Calculated properties

formula & space group & system & functional & remark & result & experiment \\
\hline
CuCd2GaTe4 & I-4 & - & r2SCAN & - & hole mass (harmonic mean over directions) 0.191 m_e & - \\
Ra2Zn4AsP3 & Amm2 & - & PBEsol & - & volume 21.7 Å³/atom & - \\
CdPb3Se3Te & R3m & - & PBEsol & - & lowest optical phonon at the zone centre (negative if imaginary) 32.00 cm⁻¹ & - \\
V3Cu & Cmmm & - & HSE06 & - & volume 12.8 Å³/atom & - \\
Hf2MoN & Immm & - & PET-OMat-S (machine-learned potential) & - & bulk modulus 163 GPa & - \\
VCrB2 & Amm2 & P = 10 GPa & HSE06 & - & density of states within about 0.2 eV of the Fermi level 0.340 states/eV per atom; mean Fermi velocity 5.084 10⁵ m/s & - \\
CdHg2MnS4 & Cm & - & PBEsol & not the ground state & formation energy -0.37 eV/atom & - \\
SrCdH2O2F2 & Pm & - & PBEsol+D3(BJ) & - & electron effective mass 0.46 m_e & - \\
Zn5GaSn & P4/mmm & - & r2SCAN+SOC & - & density of states within about 0.2 eV of the Fermi level 0.320 states/eV per atom & - \\
Sn2PbSi & P3m1 & P = 4.5 GPa & r2SCAN & - & lattice constant a 4.360 Å; lattice constant c 14.55 Å; density 6.552 g/cm³; mean distance to the nearest neighbour 2.617 Å; shortest distance from Pb to its first shell of neighbours 2.656 Å; longest distance from Pb to its first shell of neighbours 2.824 Å & - \\
CuAu & P-3m1 & - & PBEsol & - & formation energy 0.05 eV/atom & CuAu (CuAu I, P4/mmm): formation enthalpy -17.9 kJ/mol (298 K) \\
Mg3Te2Se & Immm & - & HSE06 & - & calculated smallest direct gap 1.114 eV & - \\
Ag2CdS4 & I41/a & - & PBEsol & - & elastic constant C44 19.16 GPa; Poisson's ratio (Hill average) 0.371; longitudinal speed of sound in a polycrystal 4.087 km/s; transverse speed of sound in a polycrystal 1.849 km/s; elastic Debye temperature 230.9 K & - \\
Eu4SSe2Te & Cmmm & - & PBEsol & doubtful & density of states within about 0.2 eV of the Fermi level 1.722 states/eV per atom & - \\
Mg4GeSiO8 & P3m1 & - & r2SCAN & - & density 3.611 g/cm³; mean distance to the nearest neighbour 1.802 Å; lattice constant a 5.968 Å; lattice constant c 4.858 Å; mean distance from the Ge site to its 4 nearest neighbours 1.765 Å & - \\
LaPt2Ge2 & I4/mmm & - & PET-OMAD-S (machine-learned potential) & without LO-TO splitting & highest zone-center phonon 241 cm-1 & - \\
BaAu2O4 & I41/a & -1.2% uniaxial strain along [001] & PBEsol & without LO-TO splitting & highest zone-center phonon 627 cm-1 & - \\
TiPdGe & F-43m & - & LDA & without LO-TO splitting & highest zone-center phonon 260 cm-1 & - \\
K2CdCl2Br2 & I4/mmm & - & PBEsol & - & volume 31.0 Å³/atom & - \\
tricalcium tungstate & C2/m & under uniaxial strain of +1.5% in the [100] direction & r2SCAN & - & mean electronic relative permittivity 4.022; long-wavelength refractive index (mean over directions) 2.006 & - \\
HgZn3SeTeS2 & Pmm2 & - & PBEsol & - & formation energy -0.52 eV/atom & - \\
gamma-silicon nitride & Fd-3m & (111) plane strained biaxially by +3% & sX-LDA & - & calculated band gap 3.75 eV & unstrained Si3N4 (c (cubic), Fd-3m): band gap 4.8 eV \\
Sc6Al2O & Fm-3m & - & HSEsol & - & density of states within about 0.2 eV of the Fermi level 0.811 states/eV per atom & - \\
RbCdAs & P4/nmm & - & PBEsol & without LO-TO splitting & highest zone-center phonon 171 cm-1 & - \\
cesium cyanide & Pmmn & - & r2SCAN & - & static dielectric constant 4.9 & - \\
Hf2PdAg & Fm-3m & - & PBEsol & - & formation energy -0.26 eV/atom & - \\
InGaSSe & C2/m & - & LDA & doubtful: it includes the strain energy of another functional's geometry & formation energy -0.50 eV/atom & - \\
AlB2-type hafnium diboride & - & under uniaxial strain of +1% in the [1-100] direction & SOGGA & - & density of states within about 0.2 eV of the Fermi level 0.096 states/eV per atom; energy relative to the unstrained cell 1.742 meV/atom; uniaxial stress, positive in tension 5.811 GPa & - \\
W3Ta2C5 & P-6m2 & - & SevenNet-0 (machine-learned potential) & - & lowest optical phonon at the zone centre (negative if imaginary) 53.79 cm⁻¹ & - \\
Mg5CdO6 & Amm2 & in the Mg5ZnO6 lattice & TPSS & - & calculated band gap 1.61 eV & - \\
HfNbCu2Si4 & P4mm & - & r2SCAN & - & resistivity from phonons at 300 K (in the basal plane) 14.74 μΩ cm; resistivity from phonons at 300 K (along c) 70.69 μΩ cm; electron-phonon coupling constant λ 0.193; electrons' mean free path at 300 K 17.04 nm & - \\
RuIr3Ga4 & Im-3m & - & r2SCAN+rVV10 & - & density of states within about 0.4 eV of the Fermi level 0.178 states/eV per atom & - \\